Computed values

Q: What does finite-field PBEsol give for those unreacted O-H bonds that were held in place (4 per cell) around the step O-H* + SiMe3(NMe2) → O-SiMe3* + HNMe2 on alpha-cristobalite SiO<sub>2</sub> (101) surface carrying 4.9 × 10¹⁴ single silanols/cm² (1.6 nm² cell) (remark: not checked against measurements; the product may have lower forms; each bond is taken as a local mode)?
A: The summed infrared intensity of their stretches (after the step, field normal to the surface) is 24 km/mol.

Task: estimate the rev-vdW-DF2 result for the band of the bend of OH bonded to Hf and two Zr (the higher in wavenumber of 2 such; one mode per cell) at the reacting site after the step O-H* + O-HfCl3* → (O)2HfCl2* + HCl (earlier: HfCl4 binds at O-H and loses Cl as HCl) on hydroxylated monoclinic ZrO2(-111), with 4.5 bridging OH per nm² (1.3 nm² cell) (remark: not checked against measurements; the product may have lower forms).
Answer: infrared intensity (per cell, field normal to the surface) 46 km/mol

Task: estimate the HSE06 result for a Si atom (bonded to 1 N at 1.78 Å and 3 C at 1.86 to 1.91 Å; 4.7 Å from the defect's centre; 2.2 Å into the 4H-SiC from the interface) at interstitial H (charge -1; 6.8 Å into the 4H-SiC from the interface) in a stack of nitrided SiO2 on 4H-SiC(11-20) (remark: one small model of the interface).
Answer: intrinsic-atomic-orbital (IAO) charge of Si (ground state) 1.16 e

Q: What does r2SCAN+rVV10 give for the reaction PH2C(CH3)3(g) → PHC(CH3)3* + H* (dissociative adsorption; PHC(CH3)3 goes to the Ge rest atom and H to the Ge adatom) at an adatom and the nearest rest atom (bare Ge and bare Ge) on 2×2 adatom structure of clean Ge(111) (1.66 nm² cell) (remark: not checked against measurements)?
A: The adsorption energy before reaction (negative if bound) is -0.82 eV and the reaction energy (from the separated reactants to the product) is -1.06 eV.

Q: What does PBEsol ΔSCF on r2SCAN+rVV10 geometries give for a C atom (bonded to 2 C and 2 Co) of intact adsorbed dicobalt hexacarbonyl tert-butylacetylene on bare C54-phase TiSi<sub>2</sub>(001) (coverage 0.64 per nm²) (remark: not checked against measurements; the thin slab distorts; the surface is metastable, as it has a lower form; partly dissociated, with a bond stretched by over 18%)?
A: The core-level C 1s binding-energy shift (relative to C bonded to 2 C and 2 Co in gaseous CCTBA, after adding the adsorbate-free surface's work function) is -2.84 eV.

Task: estimate the HSE06 result for a substitutional Nb dopant in diamond cubic Si.
Answer: emission width at 300 K (hole capture at charge -1) 0.19 eV

Q: What does HSE06 give for La at the Hf position paired with La at the Hf position in monoclinic HfO<sub>2</sub> (charge -1, spin 1/2, about C1 symmetry, nucleus: O with 2 Hf at 2.08 to 2.12 Å and 2 La at 2.38 to 2.39 Å, 2.52 Å from the atom with the most spin) (remark: this charge is never the stable one)?
A: The isotropic ¹⁷O hyperfine coupling a is -6.20 MHz, the axial ¹⁷O hyperfine coupling b (A∥ = a + 2b) is -8.05 MHz, the net spin on the atom (in its Voronoi cell) is 0.043 electrons, the net s spin on the atom (in its PAW sphere) is 0.001 electrons and the net p spin on the atom (in its PAW sphere) is 0.040 electrons.

Task: estimate the PBEsol result for the band of the Hf-Cl stretch of Cl bonded to Hf (2 modes per cell) at the reacting site after the step HfCl4 → HfCl3* + Cl* on clean Pt(111) (1.1 nm² cell) (remark: not checked against measurements; the product may have lower forms).
Answer: infrared intensity (per cell, field normal to the surface) 21 km/mol

Q: What does optB88-vdW//rev-vdW-DF2 give for the reaction SiH3Cl* → SiH3* + Cl* on Si-terminated tetragonal MoSi2(112) precovered with 2.4 (CH3)3CN per nm² (1.65 nm² cell) (remark: not checked against measurements)?
A: The reaction energy (each species adsorbed separately) is -0.82 eV.

Q: What does r2SCAN+rVV10//rev-vdW-DF2 give for AlCl3 on dmap-precovered (2.2 nm⁻²) Al-terminated θ-CuAl2(001) (1.83 nm² cell, dmap: 1-dimethylamino-2-propoxide) (remark: the same calculation in rev-vdW-DF2 missed its lab check on clean surfaces; the surface itself rearranges; the layer rearranges into a higher form than its reference, and a lower one may exist; the clean surface's cell may differ in width)?
A: The change in adsorption energy from the clean surface (positive if weaker) is -0.40 eV.

Task: estimate the RPBE at r2SCAN's lattice result for Si on Y's site next to Si on Y's site in cubic Y2O3 (Ia-3) (charge +2, C1 symmetry).
Answer: mean distance from Si to 4 O neighbours (for the other of the defect's two Si) 1.695 Å and mean distance from Si to 4 O neighbours (for one of the defect's two Si) 1.694 Å

Q: What does HSE06 on r2SCAN+rVV10 geometries give for the polar Pca2₁ phase of ZrO<sub>2</sub> with 6.25 cat.% La and compensating vacancies on 1.56% of O sites ((111) film at -3% biaxial strain, one quasi-random Zr30La2O63 cell, uniform polarization reversal with the polar and spacer layers swapping roles)?
A: The computed band gap (at the transition state) is 4.89 eV.